DFT results

[r2SCAN+rVV10] GaEt3 adsorbed on bare α-Al2O3(0001), coverage 0.73 per nm², reacted: split into GaC4H10 (on Al and O) and C2H5 (on Al), 1 Ga-C bond opened (remark: not checked against measurements; other products may be lower): reactive chemisorption energy, gas-phase reference (negative = exothermic) = -2.82 eV
[r2SCAN+rVV10] ClF3(ads) on a-SiO2, Si-CH3 site density 4.1 /nm², coverage 0.69 per nm², reacted: split into FCl (unbound), CH3F (with CH3 from the surface, unbound) and F (on Si), 2 Cl-F bonds opened (remark: not checked against measurements; one small patch, and a learned potential made the glass; other products may be lower): reactive chemisorption energy, gas-phase reference (negative = exothermic) = -5.96 eV
[RPBE-D3//r2SCAN+rVV10] SiMe3Cl adsorbed on bare monoclinic ZrO2(-111), coverage 0.75 per nm², reacted: split into SiC3H9 (on O) and Cl (on Zr), 1 Si-Cl bond opened (remark: not checked against measurements; other products may be lower): reactive chemisorption energy, gas-phase reference (negative = exothermic) = -1.95 eV
[rev-vdW-DF2] InCl3 on clean Ru(0001), coverage 0.99 per nm², reacted: split into InCl (on Ru) and 2 × Cl (on Ru), 2 In-Cl bonds opened (remark: the same calculation in r2SCAN+rVV10 missed its lab check; counts from the monomer, though the vapour can be largely dimers): reactive chemisorption energy, gas-phase reference (negative = exothermic) = -4.51 eV